Calculated properties

We ran r2SCAN+rVV10 on Zn2Ca6As2Se5 (R-3m, No. 166) and found that its cell volume per atom is 24.0 Å3/atom.